Calculated properties

Al<sub>3</sub>BaPd<sub>2</sub> (P6/mmm), Ni dopant on a Pd site, 1 of 12 replaced by DFT (PBEsol) => ΔE<sub>sub</sub> 0.92 eV
Au<sub>7</sub>InSb<sub>2</sub>Sn<sub>2</sub> (Fmmm), Zn dopant on an Au site (6-fold site), 1 of 14 replaced by DFT (PBEsol) (remark: doubtful) => ΔE<sub>sub</sub> 0.36 eV
CaCo<sub>2</sub>P<sub>2</sub> (P3<sub>2</sub>21), Rh dopant on a Co site (site 2 of 2), 1 of 12 replaced by HSE06 hybrid DFT (remark: doubtful: it includes the strain energy of another functional's geometry) => ΔE<sub>sub</sub> -1.14 eV
AgAl<sub>7</sub>Ca<sub>2</sub> (P-4m2), Cd dopant on an Ag site, 1 of 4 replaced by DFT (PBEsol) => ΔE<sub>sub</sub> 0.28 eV
Ir<sub>2</sub>Te<sub>4</sub>Zn (I4<sub>1</sub>/amd), In dopant on a Zn site, 1 of 4 replaced by DFT (PBEsol) => ΔE<sub>sub</sub> 0.53 eV
Pt3In2 (P63/mmc), Cd substituting for In (site 2 of 3), 1 in 16 by SevenNet-l3i5 (machine-learned potential) => ΔE<sub>sub</sub> 0.46 eV
AsIn<sub>3</sub>N<sub>2</sub> (P3m1), P dopant on an As site (site 2 of 2), 1 of 6 replaced by DFT (PBEsol) => ΔE<sub>sub</sub> -0.29 eV
Al<sub>2</sub>Co<sub>2</sub>Cu (R-3m), Ga dopant on a Co site, 1 of 14 replaced by r2SCAN meta-GGA => ΔE<sub>sub</sub> -0.38 eV
Cd<sub>2</sub>MgS<sub>3</sub> (P3m1), Ga dopant on a Cd site (site 4 of 4), 1 of 12 replaced by PET-OMat-S+D3(BJ) (machine-learned potential) => ΔE<sub>sub</sub> 0.35 eV
UNi4Zn (F-43m), Ga substituting for Zn, 1 in 4 by r²SCAN+SOC (remark: doubtful: it includes the strain energy of another functional's geometry) => ΔE<sub>sub</sub> -0.17 eV
ordered Mg<sub>0.75</sub>Cd<sub>0.25</sub>S (P-43m), Cl dopant on a S site, 1 of 16 replaced by r2SCAN meta-GGA => ΔE<sub>sub</sub> 1.52 eV
Al<sub>3</sub>Ta<sub>2</sub>Zn<sub>3</sub> (Pmmm), Ga dopant on a Zn site (next to 4 Al, 4 Ta and 4 Zn), 1 of 12 replaced by r²SCAN+D3(BJ) => ΔE<sub>sub</sub> 0.16 eV